## Ti3C2Si (P63/mmc), Pd substituting for Si, 1 in 8
r2SCAN+rVV10 results
mean density of states in a window of roughly ±0.4 eV centred on EF: 0.330 states/eV per atom

## triclinic W2Ru3Pt (P1)
optB88-vdW results
mean density of states in a window of roughly ±0.4 eV centred on EF: 0.969 states/eV per atom

## Nb4WC2N3 (P3m1), Si substituting for C (site 2 of 2), 12.5% Si
PBEsol results
mean density of states in a window of roughly ±0.4 eV centred on EF: 0.378 states/eV per atom

## monoclinic Ti3SnC (C2/m), tungsten substituting for titanium (site 2 of 2), 1 in 18
PBEsol results
mean density of states in a window of roughly ±0.4 eV centred on EF: 0.943 states/eV per atom